Computed values

transition-state theory on RPBE with r2SCAN+rVV10's prefactor gives an individual W atom on the (0001) surface of Os (remark: the same calculation in r2SCAN+rVV10 missed its lab check on barriers) a hopping rate per path in the easiest direction at 25 °C of 10 s⁻¹, a hopping rate per path in the easiest direction at 100 °C of 2000 s⁻¹, a hopping rate per path in the easiest direction at 250 °C of 820000 s⁻¹ and a hopping rate per path in the easiest direction at 400 °C of 2.3e+07 s⁻¹.
r²SCAN gives a Zn atom (neighbours O at 1.91, 1.96 and 2.04 Å; H at 1.72 Å; nearest metal Zn at 2.76 Å; 1.72 Å from the defect) at an O vacancy holding two H (charge 0; as two H on metals; the missing O was bonded to 1 In, 1 Ga and 2 Zn; nearest metals Zn at 1.9 Å, Zn at 2.0 Å, In at 2.2 Å, Ga at 2.3 Å and Ga at 3.6 Å) in amorphous In-Ga-Zn-O (In:Ga:Zn = 1:4:1) (remark: not checked against measurements; a learned potential made the glass; includes a lasting rearrangement of the glass; with the core hole its sign may differ) an initial-state zinc 1s core-electron binding energy minus its mean value in the film without defects of 0.86 eV and an initial-state Zn 1s core-level binding energy shift relative to the same atom in the defect-free structure of 0.58 eV.
rev-vdW-DF2//r2SCAN+rVV10 gives the ligand transfer F* + Sn(acac)2 → acac* + SnF(acac), which hands acac to a top Sc atom (originally bonded to 5 F) on fivefold site on the (100) surface of ScF₃ (1.62 nm² supercell) (remark: not checked against measurements) an E(adsorbed products) − E(separated reactants) of -1.49 eV and a ΔE_rxn (separated reactants → separated products, lowest-energy surface configuration found) of -0.99 eV.
RPBE//rev-vdW-DF2 gives CH₃OH* → CH₃O* + H* on Rh(111) already carrying 11.9 × 10¹⁴ O adatoms/cm² (supercell area of 1.01 nm²) (remark: not checked against measurements) a reaction energy at infinite separation of the adsorbed species of 1.29 eV.
HSE06 gives O vacancy with added N near the amorphous SiO₂/amorphous InGaZnO₄ interface (6.3 Å deep in a-InGaZnO₄, measured from interface 2) (remark: one site in one model) a spin-only total magnetic moment of the supercell, charge state 0 of 1 μB, a length of the shortest bond formed by the N atom, with Zn, charge state 0 of 1.970 angstrom, a net atomic charge on the N atom from IAO population analysis, charge state 0 of -1.02 e and a largest atomic Hirshfeld spin population, on N, charge state 0 of 0.75 μB.
HSE06 gives a vacant O site with NH introduced, near the interface of amorphous La₂O₃ on amorphous SiO₂ (1.8 Å deep in a-La₂O₃, measured from interface 1) (remark: one site in one model; the passivant doesn't stay bonded at the defect; includes a wider rearrangement of the stack; an unsure charge correction; this method missed its lab check) an ε(+6/+4) − E_VBM, a-La₂O₃ of 1.98 eV and an ε(+4/0) − E_VBM, a-La₂O₃ of 2.30 eV.
PW6B95-D3(BJ)//ωB97X-D3(BJ) gives the gas-phase silylation Mo(CH2CHCH2)Cp(CO)2 + Si2Cl6 → Mo(SiCl3)Cp(CO)2 + SiCl3CH2CHCH2 (remark: not checked against measurements; an atom bridges the metal and another atom in the product) a Δ_rH(298 K) of 6.9 kJ/mol.
RPBE on r2SCAN geometries predicts that dissolved In in Ru₂Al₃ (I4/mmm) (element-rich limits at μ_i = μ_i(pure element) or where a vacancy formation energy reaches zero, other compounds neglected) (remark: the same calculation in r2SCAN missed its lab check; this route is in doubt) has an activation energy for Ru-vacancy-mediated diffusion at equilibrium under Ru-rich conditions, referenced to the most stable site of 7.04 eV, an equilibrium activation energy Q for diffusion via Al vacancies in the Ru-rich limit, measured from its lowest-energy site of 2.81 eV, an equilibrium activation energy Q for diffusion via Ru vacancies in the Al-rich limit, measured from its lowest-energy site of 3.40 eV and an activation energy for Al-vacancy-mediated diffusion at equilibrium under Al-rich conditions, referenced to the most stable site of 4.78 eV.
PBEsol on r2SCAN geometries gives Pt on Ir's site in IrSi (Pnma) (rich limits set by the pure elements or spontaneous vacancies, ignoring other compounds) (remark: not checked against measurements) a Pt impurity formation energy in the Ir-rich limit, referenced to bulk Pt of -0.30 eV and a Pt impurity formation energy in the Si-rich limit, referenced to bulk Pt of -1.75 eV.
LAK on r2SCAN geometries gives a Zn atom (bonded to 4 O; 3.99 Å from the defect) at an O vacancy (charge 0; the missing O was bonded to 2 Ga and 1 Zn; nearest metals Zn at 1.5 Å, Ga at 1.9 Å, Ga at 2.4 Å, Zn at 3.2 Å and Zn at 3.4 Å) in amorphous ternary oxide containing gallium and zinc in a mole ratio of 1 to 2 (remark: such values missed their lab check; a learned potential made the glass) a QCC C_Q for Zn-67 of 27.0 MHz.
HSE06 gives a complex of a C vacancy and F replacing C in 4H-SiC (P6₃mc) (kk configuration on C sites, total magnetic moment 1 μ_B for q = +2 and 0 μ_B for q = +1, metastable configuration for q = +1) (remark: such values missed their lab check) a Franck–Condon shift d_FC in charge state +2, from the geometry of charge state +1 of 0.47 eV, a Huang–Rhys factor in charge state +2, starting from the geometry of charge state +1 of 9.0, an effective phonon energy at charge +2, +2/+1 configuration coordinate of 46 meV, a Franck–Condon shift d_FC in charge state +1, from the geometry of charge state +2 of 0.51 eV, a Huang–Rhys factor in charge state +1, starting from the geometry of charge state +2 of 8.9 and an effective phonon energy at charge +1, +2/+1 configuration coordinate of 52 meV.
r²SCAN gives a free-standing 0.37 nm thick (010) film of Ni2Si (Pnma) (2 atomic layers, 300 K, current along [100]) (remark: not checked against measurements) a ballistic conductance per unit width at E − E_F = -0.2 eV of 6.06 G₀/nm, a ballistic conductance per unit width at E − E_F = -0.1 eV of 6.60 G₀/nm, a ballistic conductance per unit width at E − E_F = +0.1 eV of 7.13 G₀/nm and a ballistic conductance per unit width at E − E_F = +0.2 eV of 5.95 G₀/nm.
rev-vdW-DF2 predicts that Al(CH₃)₂ adsorbed on an aluminum-terminated Al₃Ti(110) slab precovered with 15.0 fluorine atoms per nm² (supercell area of 1.4 nm²) (remark: this method missed its lab check on clean surfaces; the surface itself rearranges; the layer has a lower arrangement that the search missed; may include a further rebuilding of the surface) has a formation energy relative to Al(s), CH₄(g) and H₂(g) of -0.07 eV.
PBEsol on rescaled r2SCAN geometries gives an extra F atom in amorphous Ta50Si20N30 (in one cell, at the highest saddle of the easiest endless path, with nearby atoms Ta 2.02, Ta 2.27, N 2.36 Å away, without zero-point energy) (remark: not checked against measurements; a most stable site has a host atom moved to another place, and a lower one may have been missed; for H in metallic glasses such barriers are mostly above the measured ones; a learned potential made the glass) a diffusion barrier of 2.67 eV.
transition-state theory with Eckart tunneling on PW6B95-D3(BJ)//ωB97X-D3(BJ) gives the gas-phase silylation V(N(CH3)2)4 + SiH4 → V(N(CH3)2)3(SiH3) + HN(CH3)2 (remark: not checked against measurements) a log10 rate constant (cm3 molecule-1 s-1, 100 °C, high-P limit) of -31.0, a log10 rate constant (cm3 molecule-1 s-1, 200 °C, high-P limit) of -26.9, a log10 rate constant (cm3 molecule-1 s-1, 300 °C, high-P limit) of -24.2 and a log10 rate constant (cm3 molecule-1 s-1, 400 °C, high-P limit) of -22.3.
HSE06+D3(BJ)//r2SCAN+rVV10 predicts that a single Pt adatom on monolayer MoSe2 (remark: the same calculation in r2SCAN+rVV10 missed its lab check on metal adatoms) has an adatom adsorption energy, E_ads = E(slab+atom) − E(slab) − E(atom) of -2.949 eV.
LC-ωPBE-D3(BJ)/SMD//B3LYP-D4 with no outer waters predicts that the aqueous conversion of [Ce(C2O4)2(H2O)5] (capped square antiprismatic, singlet, ligand bound by 4 carboxyl O) to [Ce(C2O4)2(H2O)3] (capped trigonal prismatic, singlet, ligand bound by 4 carboxyl O) (balanced by liquid water; ligand, in any protonation state: oxalate) (remark: not checked against measurements) has a change in standard Gibbs free energy at 25 °C of -13.0 kJ/mol.
HSE06 gives a complex of Ti replacing Hf and La replacing Hf in ordered Hf₀.₅Zr₀.₅O₂ (Pc) (polar orthorhombic phase, Hf and Zr in alternate (001) planes, charge 0, spin 1/2, about C1 symmetry, nucleus: Zr with 7 O at 2.03 to 2.24 Å, 3.21 Å from the atom with the most spin) (remark: not checked against measurements; a lower, rearranged state exists) a ⁹¹Zr nuclear quadrupole coupling constant (NQCC) of -31.0 MHz and an EFG asymmetry parameter η of 0.75.
DD-PBE0 on HSE06 geometries gives a complex of Mg replacing Al and C replacing N in wurtzite AlN (charge 0, spin 1, about Cs symmetry, nucleus: Mg with 3 N at 1.99 Å and 1 C at 2.24 Å, part of the defect, 2.24 Å from the atom with the most spin) (remark: the ground state is unsure; the isotropic part lacks core polarization) an A_iso(²⁵Mg) of 0.14 MHz and an anisotropic ²⁵Mg hyperfine coupling constant b (A∥ = a + 2b) of -1.51 MHz.
r2SCAN+rVV10 gives the band of the antisymmetric C-H stretch of CH3 bonded to Si (6 modes per cell) at the reacting site before the step SiMe3* → SiMe2* + Me* (earlier: SiMe3(NMe2) dissociates at its bond to NMe2) on Ir(111) with no preadsorbed species (1.0 nm² surface cell) (remark: such values missed their lab check in r2SCAN+rVV10) a lower end of the band's harmonic frequency range of 3054 1/cm and an ω_harm (highest mode of the band) of 3085 1/cm.
rev-vdW-DF2 predicts that the transfer of one hydrogen atom from CH₃CH(CH₃)OH* to the surface, leaving CH₃CH(CH₃)O*, on Mo(110) initially covered with 2.3 EtCp groups/nm² (supercell area of 1.75 nm²) has an O-H separation at the saddle point for the dissociating bond of 1.19 angstrom, an abs(ν_imag) at the TS, rigid slab of 1111 1/cm, a net adsorbate charge at the transition state from Bader analysis of -0.37 e and a ZPE correction to E_a,fwd of -0.19 eV.
rev-vdW-DF2//r2SCAN+rVV10 predicts that the removal of one surface atom as CH2(g) on diamond(100)-(2×1) with one H per dimer atom, HCl coverage 2.0 nm⁻² (1.01 nm² supercell) (remark: not checked against measurements; a rebuilt layer, which a real surface needn't reach; an upper bound) has a removal energy at the easiest site found, with any ligands taken from the surface of 5.94 eV.
r²SCAN predicts that an O atom (bonded to 2 In and 2 Zn; 2.29 Å from the defect) at interstitial H (charge +1; as a hydroxyl; nearest metals Zn at 2.4 Å, Zn at 2.4 Å, Zn at 2.5 Å, Zn at 2.6 Å and In at 2.8 Å) in amorphous ternary oxide containing indium and zinc in a mole ratio of 1 to 2 (remark: such values missed their lab check; a learned potential made the glass) has an electric quadrupole coupling constant C_Q of the O-17 nucleus of 1.69 MHz and an EFG asymmetry parameter η of 0.89.
LAK on r2SCAN geometries predicts that an O atom (bonded to 1 In and 2 Ga at 1.82 to 2.07 Å) in amorphous ternary oxide containing indium and gallium in a mole ratio of 1 to 1 (melt-quench model no. 5, without defects) (remark: such values missed their lab check; a learned potential made the glass) has an electric quadrupole coupling constant C_Q of the O-17 nucleus of 4.46 MHz.
r2SCAN+rVV10 gives the reaction Ge-Se + HCl → Ge-Cl + H-Se of one molecule with one Ge-Se bond in amorphous GeSe network (one site chosen for a low-lying TS, d(Ge–Se) = 2.55 Å, ∠Ge–Se–Ge = 107°, 2 Se on the attacked Ge, 2 Ge on the leaving Se) (remark: a learned potential made the glass) a ZPE correction to the energy of the reactant complex (relative to the isolated molecule and pristine glass) of 0.03 eV.
r2SCAN+rVV10 predicts that zinc blende Al₀.₇₅Sc₀.₂₅N with As on 2.08% of the anion sites (cell and ions relaxed to zero stress, single Al₃₆Sc₁₂N₄₇As SQS cell) (remark: not checked against measurements) has an E − E_wz of 100.8 meV per formula unit.
HISS gives Cl_O in a-InGaZnO₄ (O site, original bond lengths 1.82 Å (Ga), 2.10 Å (In), 2.11 Å (In)) (remark: a learned potential made the glass; not checked against measurements; one site in one model) a Fermi level, counted upwards from the conduction band minimum, at which the ion takes two electrons and parts into a neutral O vacancy and a distant ion (charge +1) of 0.49 eV.
r2SCAN-D4//ωB97X-D3(BJ) predicts that the complex of Re(C₂H₅)Cl₄ with Zn(C₂H₅)Cl formed when ReCl₅ and Zn(C₂H₅)₂ exchange ligands in the gas phase (in the S = 1 spin state) (remark: not checked against measurements; strong spin-orbit coupling is left out) has a relative enthalpy at 298 K (vs. separated reactants) of -179.1 kJ/mol.
r²SCAN gives N on O's site next to a vacancy of Ga in β-Ga2O3 (C2/m) (on the Ga site with 4 O neighbours at a mean 1.84 Å and the O site with 3 Ga neighbours at a mean 1.87 Å, net spin 0 μB at charge -2 and 1 μB at charge -3) (remark: one charge is never the lowest (negative U); a lower electronic state was found; the pair isn't bound at some charges; such energies were too low in their lab check) a vertical defect-to-conduction-band transition energy, initial charge -3 of 2.62 eV.
r2SCAN with HSE06 band edges gives Be replacing Mg in ordered Mg₀.₁₂₅Zn₀.₈₇₅Se (F-43m) (atomically ordered alloy, growth limit most favourable to defect formation, beryllium and magnesium chemical potentials of -0.17 and -1.24 eV, respectively, measured from the elements) (remark: not checked against measurements) a ΔE_f(q = +2) with the Fermi energy at the VBM of 0.70 eV, a ΔE_f(q = 0) with the Fermi energy at the VBM of -0.02 eV and a defect formation energy with E_F halfway between the VBM and CBM of -0.02 eV.
PBE0-D3(BJ)/SMD//B3LYP-D4 gives OH⁻-mediated Si–Si scission of SiF₃-SiF₃ (a cluster representing silicon) in aqueous medium (associative pathway, 3 additional explicit waters, etchant concentration 1 mol/L) (remark: this method missed its lab check; the vibrations don't confirm a saddle) a free-energy change at 25 °C on going from the isolated reactants to the third transition state (formation of the Si-O bond) of -60.7 kJ/mol.
HSE06 predicts that a complex of a N vacancy and Ge replacing Si in beta-Si₃N₄ (P6₃/m) (global-minimum configuration found for each charge state) (remark: not checked against measurements) has a charge-state +1 relaxation volume, Fermi level pinned to the valence band edge of 1.8 Å^3, a defect relaxation volume in charge state +1 at E_F = E_CBM of 4.0 Å^3, a change in formation energy per unit tensile biaxial strain in the (001) plane for charge state +1 with the Fermi level at the valence band maximum of -195 meV/%, a minimum ∂E_form/∂ε over orientations, uniaxial tension along [100] with lateral relaxation, charge state +1, Fermi level at E_v of -124 meV/% and a maximum strain derivative of the defect formation energy over orientations, uniaxial tension along [100], charge state +1, Fermi level at the VBM of 40 meV/%.